DFT results

According to LAK on r²SCAN geometries, an O atom (bonded to 2 In, 1 Ga and 1 Zn; 2.53 Å from the defect) at interstitial H (charge -1; as a hydroxyl; nearest metals Ga at 2.3 Å, In at 2.7 Å, Zn at 2.7 Å, In at 2.9 Å and In at 3.0 Å) in amorphous multicomponent oxide with In, Ga and Zn cations in a mole ratio of 2:1:3 (remark: such values missed their lab check; a learned potential made the glass; the structure isn't a minimum in HSE06; it may ionize in a larger cell; metals trap two of the electrons, and in HSE06 such forms are almost never as stable as charge +1) has a C_Q (e²qQ/h) of ¹⁷O of 2.47 MHz.
According to r²SCAN ΔSCF on r²SCAN+rVV10 geometries, an F atom (bonded to Cl; accepting an H bond from N; one of 3 alike) of intact adsorbed ClF3 on β-Si$_3$N$_4$ (0001) with surface densities of 6.0 nm⁻² for NH$_2$ and 6.0 nm⁻² for NH (coverage 0.67 per nm²) (remark: not checked against measurements; at best metastable, as a reacted form is lower) has an initial-state F 1s core-level shift vs. F bonded to Cl in gas-phase ClF$_3$, averaged over 3 such atoms of -3.22 eV.